With transition-state theory on ωB97M-V//r2SCAN+rVV10, we obtain for the reaction SiH2(g) + CH3* → CH2(SiH3)* (insertion in a surface bond) at a surface Si atom at a step's edge on otherwise H-covered 4H-SiC(000-1) with bilayer steps (a neighbouring Si bears H, 2.62 nm² cell) (remark: not checked against measurements; a structure isn't fully relaxed) a log10 of the rate of crossing the barrier in s⁻¹ (from the gas at 1 Torr, per free site, 1100 °C) of -0.5, a log10 of the rate of crossing the barrier in s⁻¹ (from the gas at 1 Torr, per free site, 1350 °C) of 0.1 and a log10 of the rate of crossing the barrier in s⁻¹ (from the gas at 1 Torr, per free site, 1600 °C) of 0.5.
With transition-state theory on HSE06-D3(BJ)//r2SCAN+rVV10 with a CCSD(T) cluster correction, we obtain for the reaction O-H* + SiH3Me → O-SiH2Me* + H2 (first ligand exchange) on non-crystalline SiO2 bearing 4.1 surface OH groups per nm² (in-plane supercell area of 1.45 nm²) (remark: r2SCAN+rVV10 missed its lab check on barriers; one patch of a glass that a learned potential made) a log10 of the rate of crossing the barrier in s⁻¹ (from the gas at 1 Torr, per free site, 100 °C) of -15.2, a log10 of the rate of crossing the barrier in s⁻¹ (from the gas at 1 Torr, per free site, 200 °C) of -11.8, a log10 of the rate of crossing the barrier in s⁻¹ (from the gas at 1 Torr, per free site, 300 °C) of -9.5, a log10 of the rate of crossing the barrier in s⁻¹ (from the gas at 1 Torr, per free site, 400 °C) of -7.9, a log10 of the rate constant of crossing the barrier in s⁻¹ (from the adsorbed state, 100 °C) of -12.0 and a log10 of the rate constant of crossing the barrier in s⁻¹ (from the adsorbed state, 200 °C) of -7.1.
Calculations on the reaction Si2H6(g) → Si2H5* + H* (dissociative adsorption) at the two atoms of one dimer (bare Si and bare Si) on clean Si(001)-(2×1) surface with a nearby As atom in the nearest equivalent top site without a bond to the reaction site (A = 2.36 nm² per surface cell) with transition-state theory on r2SCAN+rVV10 (remark: this method missed its lab check on barriers) yield a log10 of the rate of crossing the barrier in s⁻¹ (from the gas at 1 Torr, per free site, 400 °C) of 3.9, a log10 of the rate of crossing the barrier in s⁻¹ (from the gas at 1 Torr, per free site, 600 °C) of 3.3, a log10 of the rate of crossing the barrier in s⁻¹ (from the gas at 1 Torr, per free site, 800 °C) of 3.0, a log10 of the rate of crossing the barrier in s⁻¹ (from the gas at 1 Torr, per free site, 1000 °C) of 2.8, a log10 of the rate constant of crossing the barrier in s⁻¹ (from the adsorbed state, 400 °C) of 10.4 and a log10 of the rate constant of crossing the barrier in s⁻¹ (from the adsorbed state, 600 °C) of 10.6.
With transition-state theory on rev-vdW-DF2//r2SCAN+rVV10, we obtain for the reaction SiH3CH3(g) → SiH2CH3* + H* (dissociative adsorption; SiH2CH3 goes to the Sn atom and H to the Ge atom) at neighbouring atoms of two dimers in one row (bare Ge and bare Sn) on clean Ge(001)-2x1 (A = 2.56 nm² per surface cell) (remark: r2SCAN+rVV10 missed its lab check on barriers) a log10 of the rate of crossing the barrier in s⁻¹ (from the gas at 1 Torr, per free site, 300 °C) of -1.7, a log10 of the rate of crossing the barrier in s⁻¹ (from the gas at 1 Torr, per free site, 400 °C) of -1.1, a log10 of the rate of crossing the barrier in s⁻¹ (from the gas at 1 Torr, per free site, 500 °C) of -0.7, a log10 of the rate constant of crossing the barrier in s⁻¹ (from the adsorbed state, 300 °C) of 6.1, a log10 of the rate constant of crossing the barrier in s⁻¹ (from the adsorbed state, 400 °C) of 7.1 and a log10 of the rate constant of crossing the barrier in s⁻¹ (from the adsorbed state, 500 °C) of 7.8.
Calculations on the reaction GeH4(g) + Cl* → H* + GeH3Cl(g) (exchange with a surface group; the two bonds swap partners) at a surface Si atom on Cl-covered Si0.75Ge0.25(001)-2×1, strained to the lattice of Si (−1.0%) (2.36 nm² cell) with transition-state theory on HSE06-D3(BJ)//r2SCAN+rVV10 (remark: not checked against measurements; one random arrangement of the alloy) yield a log10 of the rate of crossing the barrier in s⁻¹ (from the gas at 1 Torr, per free site, 400 °C) of -7.7, a log10 of the rate of crossing the barrier in s⁻¹ (from the gas at 1 Torr, per free site, 600 °C) of -5.2, a log10 of the rate of crossing the barrier in s⁻¹ (from the gas at 1 Torr, per free site, 800 °C) of -3.6 and a log10 of the rate of crossing the barrier in s⁻¹ (from the gas at 1 Torr, per free site, 1000 °C) of -2.4.
Calculations on the reaction Ge2H6(g) + Cl* → GeH3* + GeH3Cl(g) (exchange with a surface group; the two bonds swap partners) at a surface Ge atom next to Si on Cl-passivated Si(001)-(2×1) (A = 2.36 nm² per surface cell) with transition-state theory on RPBE//r2SCAN+rVV10 (remark: not checked against measurements; a lower path may exist) yield a log10 of the rate of crossing the barrier in s⁻¹ (from the gas at 1 Torr, per free site, 400 °C) of -21.8, a log10 of the rate of crossing the barrier in s⁻¹ (from the gas at 1 Torr, per free site, 600 °C) of -16.5, a log10 of the rate of crossing the barrier in s⁻¹ (from the gas at 1 Torr, per free site, 800 °C) of -13.1 and a log10 of the rate of crossing the barrier in s⁻¹ (from the gas at 1 Torr, per free site, 1000 °C) of -10.7.
With transition-state theory on r2SCAN+rVV10, we obtain for the etch step (*Si)2SiCl2 + HF(g) → (*Si)SiCl2F + *SiH (HF breaking the Si-Si back bond; once the site has reacted with 1 Cl2) on Si(100)-(2×1), with one Cl on each dimer atom (1.18 nm² cell) (remark: this method missed its lab check on barriers; includes the strain of a crowded layer) a log10 of the rate of crossing the barrier in s⁻¹ (from the gas at 1 Torr, per free site, 25 °C) of -13.0, a log10 of the rate of crossing the barrier in s⁻¹ (from the gas at 1 Torr, per free site, 250 °C) of -6.4, a log10 of the rate of crossing the barrier in s⁻¹ (from the gas at 1 Torr, per free site, 600 °C) of -2.8, a log10 of the rate constant of crossing the barrier in s⁻¹ (from the adsorbed state, 25 °C) of -7.2 and a log10 of the rate constant of crossing the barrier in s⁻¹ (from the adsorbed state, 250 °C) of 0.6.
With transition-state theory on ωB97M-V//r2SCAN+rVV10, we obtain for the etch step *In + *OH + HBr(g) → *In-Br + H2O(g) (HBr turning OH into H2O, with its Br going to In; once the site has reacted with 1 HBr) on clean amorphous InGaZnO4 surface (surface area of 1.16 nm² per cell) (remark: not checked against measurements; one patch of a glass that a learned potential made; the reference surface relaxed to a lower form) a log10 of the rate of crossing the barrier in s⁻¹ (from the gas at 1 Torr, per free site, 25 °C) of 4.2, a log10 of the rate of crossing the barrier in s⁻¹ (from the gas at 1 Torr, per free site, 250 °C) of 3.3, a log10 of the rate of crossing the barrier in s⁻¹ (from the gas at 1 Torr, per free site, 600 °C) of 3.0, a log10 of the rate constant of crossing the barrier in s⁻¹ (from the adsorbed state, 25 °C) of 5.4, a log10 of the rate constant of crossing the barrier in s⁻¹ (from the adsorbed state, 250 °C) of 8.4 and a log10 of the rate constant of crossing the barrier in s⁻¹ (from the adsorbed state, 600 °C) of 10.0.
With transition-state theory on HSE06-D3(BJ)//r2SCAN+rVV10, we obtain for the reaction SiH3CH3(g) → SiH2CH3* + H* (dissociative adsorption) at the two atoms of one dimer (bare Ge and bare Ge) on 2×1-reconstructed Ge(001), otherwise Cl-terminated (A = 2.56 nm² per surface cell) (remark: r2SCAN+rVV10 missed its lab check on barriers) a log10 of the rate of crossing the barrier in s⁻¹ (from the gas at 1 Torr, per free site, 300 °C) of 3.3, a log10 of the rate of crossing the barrier in s⁻¹ (from the gas at 1 Torr, per free site, 400 °C) of 3.1, a log10 of the rate of crossing the barrier in s⁻¹ (from the gas at 1 Torr, per free site, 500 °C) of 2.9, a log10 of the rate constant of crossing the barrier in s⁻¹ (from the adsorbed state, 300 °C) of 5.8, a log10 of the rate constant of crossing the barrier in s⁻¹ (from the adsorbed state, 400 °C) of 6.8 and a log10 of the rate constant of crossing the barrier in s⁻¹ (from the adsorbed state, 500 °C) of 7.6.
With transition-state theory on HSE06-D3(BJ)//r2SCAN+rVV10, we obtain for the reaction CBr4(g) → CBr3* + Br* (dissociative adsorption; CBr3 goes to the As atom and Br to the Ga atom) at the two atoms of one dimer (bare Ga and bare As) on bare GaAs (001) face with the α variant of the centered 4×4 reconstruction (at the center dimer of a dimer block, 1.28 nm² supercell) (remark: r2SCAN+rVV10 missed its lab check on barriers) a log10 of the rate of crossing the barrier in s⁻¹ (from the gas at 1 Torr, per free site, 400 °C) of 4.0, a log10 of the rate of crossing the barrier in s⁻¹ (from the gas at 1 Torr, per free site, 550 °C) of 3.6, a log10 of the rate of crossing the barrier in s⁻¹ (from the gas at 1 Torr, per free site, 700 °C) of 3.3, a log10 of the rate constant of crossing the barrier in s⁻¹ (from the adsorbed state, 400 °C) of 8.6, a log10 of the rate constant of crossing the barrier in s⁻¹ (from the adsorbed state, 550 °C) of 9.3 and a log10 of the rate constant of crossing the barrier in s⁻¹ (from the adsorbed state, 700 °C) of 9.9.
With transition-state theory on HSE06-D3(BJ)//r2SCAN+rVV10, we obtain for the reaction N-H* + SiHCl3 → N-SiCl3* + H2 (first ligand exchange) on β-Si3N4(0001) with 6.0 NH2 and 6.0 NH per nm² (1.50 nm² cell) (remark: r2SCAN+rVV10 missed its lab check on barriers) a log10 of the rate of crossing the barrier in s⁻¹ (from the gas at 1 Torr, per free site, 100 °C) of -6.4, a log10 of the rate of crossing the barrier in s⁻¹ (from the gas at 1 Torr, per free site, 200 °C) of -5.0, a log10 of the rate of crossing the barrier in s⁻¹ (from the gas at 1 Torr, per free site, 300 °C) of -4.1, a log10 of the rate of crossing the barrier in s⁻¹ (from the gas at 1 Torr, per free site, 400 °C) of -3.4, a log10 of the rate constant of crossing the barrier in s⁻¹ (from the adsorbed state, 100 °C) of -3.8 and a log10 of the rate constant of crossing the barrier in s⁻¹ (from the adsorbed state, 200 °C) of -0.5.
With transition-state theory on HSE06-D3(BJ)//r2SCAN+rVV10, we obtain for the reaction O-Hf(OMe)3* + H2O → O-Hf(OH)(OMe)2* + MeOH (co-reactant's ligand exchange; following O-H* + Hf(OMe)4 → O-Hf(OMe)3* + MeOH; the grafted Hf is bonded to two O of the surface) on hydroxylated (-111) surface of monoclinic HfO2, bearing 2.3 terminal and 2.3 bridging OH groups per square nanometre (A = 1.31 nm² per surface cell) (remark: r2SCAN+rVV10 missed its lab check on barriers; the barrier may be largely the molecule's release from another site; the products lie above the transition state) a log10 of the rate of crossing the barrier in s⁻¹ (from the gas at 1 Torr, per free site, 300 °C) of 3.4, a log10 of the rate of crossing the barrier in s⁻¹ (from the gas at 1 Torr, per free site, 400 °C) of 3.2, a log10 of the rate constant of crossing the barrier in s⁻¹ (from the adsorbed state, 100 °C) of -0.2, a log10 of the rate constant of crossing the barrier in s⁻¹ (from the adsorbed state, 200 °C) of 2.6, a log10 of the rate constant of crossing the barrier in s⁻¹ (from the adsorbed state, 300 °C) of 4.5 and a log10 of the rate constant of crossing the barrier in s⁻¹ (from the adsorbed state, 400 °C) of 5.8.
Calculations on the ligand transfer F* + BCl3 → Cl* + BFCl2, which hands Cl to the added Hf atom (originally bonded to 6 F) on (100) surface of HfF4 with one extra HfF4 unit (surface area of 1.52 nm² per cell) with transition-state theory on RPBE//r2SCAN+rVV10 (remark: r2SCAN+rVV10 missed its lab check on barriers; a higher saddle may lie on the way) yield a log10 of the rate of crossing the barrier in s⁻¹ (from the gas at 1 Torr, per free site, 150 °C) of -5.3, a log10 of the rate of crossing the barrier in s⁻¹ (from the gas at 1 Torr, per free site, 250 °C) of -4.1 and a log10 of the rate of crossing the barrier in s⁻¹ (from the gas at 1 Torr, per free site, 350 °C) of -3.3.
With transition-state theory on r2SCAN+rVV10, we obtain for the reaction S-H* + HfCl4 → S-HfCl3* + HCl (first ligand exchange) on zinc-blende ZnS(110), with one H2S for each top Zn, a third of them split into SH and H (A = 1.22 nm² per surface cell) (remark: this method missed its lab check on barriers; the products lie above the transition state) a log10 of the rate of crossing the barrier in s⁻¹ (from the gas at 1 Torr, per free site, 200 °C) of 3.8, a log10 of the rate of crossing the barrier in s⁻¹ (from the gas at 1 Torr, per free site, 300 °C) of 3.4, a log10 of the rate of crossing the barrier in s⁻¹ (from the gas at 1 Torr, per free site, 400 °C) of 3.1, a log10 of the rate constant of crossing the barrier in s⁻¹ (from the adsorbed state, 100 °C) of 3.2, a log10 of the rate constant of crossing the barrier in s⁻¹ (from the adsorbed state, 200 °C) of 5.3 and a log10 of the rate constant of crossing the barrier in s⁻¹ (from the adsorbed state, 300 °C) of 6.6.
With transition-state theory on rev-vdW-DF2//r2SCAN+rVV10, we obtain for the etch step CF3I(g) → CF3 (on 1 O and 1 Ti) + I (on 1 Ti) (CF3I breaking its C-I bond) on SrTiO3(001) (tetragonal phase, TiO2 termination, no adsorbates) (surface area of 1.21 nm² per cell) (remark: not checked against measurements) a log10 of the rate of crossing the barrier in s⁻¹ (from the gas at 1 Torr, per free site, 25 °C) of -24.3, a log10 of the rate of crossing the barrier in s⁻¹ (from the gas at 1 Torr, per free site, 250 °C) of -13.5, a log10 of the rate of crossing the barrier in s⁻¹ (from the gas at 1 Torr, per free site, 600 °C) of -7.5, a log10 of the rate constant of crossing the barrier in s⁻¹ (from the adsorbed state, 25 °C) of -19.1, a log10 of the rate constant of crossing the barrier in s⁻¹ (from the adsorbed state, 250 °C) of -5.6 and a log10 of the rate constant of crossing the barrier in s⁻¹ (from the adsorbed state, 600 °C) of 1.6.
Calculations on the reaction H2(g) + C2H5* → H* + C2H6(g) (exchange with a surface group; the molecule's H atom bonds to the surface group's C atom, and the rest of the molecule stays on the surface) at a surface Ga atom on GaN (11-20) surface, otherwise clean (neighbouring N atom carrying H, lateral cell area 1.14 nm²) with transition-state theory on r2SCAN+rVV10 (remark: not checked against measurements) yield a log10 of the rate of crossing the barrier in s⁻¹ (from the gas at 1 Torr, per free site, 700 °C) of -3.8, a log10 of the rate of crossing the barrier in s⁻¹ (from the gas at 1 Torr, per free site, 900 °C) of -2.5 and a log10 of the rate of crossing the barrier in s⁻¹ (from the gas at 1 Torr, per free site, 1100 °C) of -1.5.
With transition-state theory on HSE06-D3(BJ)//r2SCAN+rVV10, we obtain for the ligand transfer F* + Si(CH3)4 → CH3* + SiF(CH3)3, which hands CH3 to a top La atom (originally bonded to 9 F) on LaF3(0001) (surface area of 1.33 nm² per cell) (remark: r2SCAN+rVV10 missed its lab check on barriers) a log10 of the rate of crossing the barrier in s⁻¹ (from the gas at 1 Torr, per free site, 150 °C) of -18.2, a log10 of the rate of crossing the barrier in s⁻¹ (from the gas at 1 Torr, per free site, 250 °C) of -14.6, a log10 of the rate of crossing the barrier in s⁻¹ (from the gas at 1 Torr, per free site, 350 °C) of -12.1, a log10 of the rate constant of crossing the barrier in s⁻¹ (from the adsorbed state, 150 °C) of -13.2, a log10 of the rate constant of crossing the barrier in s⁻¹ (from the adsorbed state, 250 °C) of -8.4 and a log10 of the rate constant of crossing the barrier in s⁻¹ (from the adsorbed state, 350 °C) of -5.1.